Crystal; Space group; System; Functional; Remark; Result; experimental value
Cl1 Li1; F-43m; -; DFT (PBEsol); -; "calculated width of the largest electronic gap close to EF 5.883 eV; calculated HOMO-LUMO gap 5.883 eV"; Cl1 Li1 (rock-salt, Fm-3m): band gap 9.5 eV (approximate)
chalcopyrite CdGeP2; I-42d; -; DD-RSH-CAM; -; "calculated width of the largest electronic gap close to EF 1.637 eV; calculated HOMO-LUMO gap 1.637 eV"; band gap 1.8 eV (chalcopyrite, 298 K)
Cd3S2Te; Fdd2; Cl substituting for S (site 3 of 3), 1 in 8; r2SCAN+D3(BJ); -; "calculated width of the largest electronic gap close to EF 1.015 eV; calculated HOMO-LUMO gap 0.000 eV"; -
Cu2 K4 Ra1 Rb5 Sb4; Cm; far pair; HSE06 hybrid DFT; -; calculated width of the largest electronic gap close to EF 1.224 eV; -
weberite-type Ca2Sb2O7; -; -; r2SCAN meta-GGA; -; "calculated width of the largest electronic gap close to EF 2.735 eV; calculated HOMO-LUMO gap 2.735 eV"; band gap 4.02 eV
perovskite SrHfS3; Pnma; Pb substituting for Sr, 1 in 8; HSE06 hybrid DFT; -; "calculated width of the largest electronic gap close to EF 2.273 eV; calculated HOMO-LUMO gap 2.273 eV"; -
Ga3P2As; P63mc; -; DFT (PBEsol); -; "calculated width of the largest electronic gap close to EF 0.917 eV; calculated HOMO-LUMO gap 0.917 eV"; -
Al2 Ga5 In1 N8; P3m1; point defect Cu_i⁰, 48-atom cell; r2SCAN+D4; doubtful: the moment doesn't fit the electron count, so bands are partly filled on this k-mesh; "calculated width of the largest electronic gap close to EF 0.594 eV; calculated HOMO-LUMO gap 0.000 eV"; -
B1 C4 K1 N4; I4_1/a; point defect V_K⁰, 40-atom cell; r2SCAN50; -; "calculated width of the largest electronic gap close to EF 7.438 eV; calculated HOMO-LUMO gap 1.804 eV; total spin magnetic moment of the cell 1 μB; largest atomic spin magnetic moment 0.161 μB"; -
antifluorite Mg2Si; -; -; HSE06@PBE; -; "calculated width of the largest electronic gap close to EF 0.609 eV; calculated HOMO-LUMO gap 0.609 eV"; band gap 0.78 eV (0 K)
O4 Sc1 Ta1; P2/m; -; HSE06+D3(BJ); -; "calculated width of the largest electronic gap close to EF 5.010 eV; calculated HOMO-LUMO gap 5.010 eV"; -
Mg2Mo3O8; P63mc; Sn substituting for Mo, 1 in 6; HSE06 hybrid DFT; doubtful: a label or description may not fit the structure that was computed; "calculated width of the largest electronic gap close to EF 1.122 eV; calculated HOMO-LUMO gap 1.122 eV"; -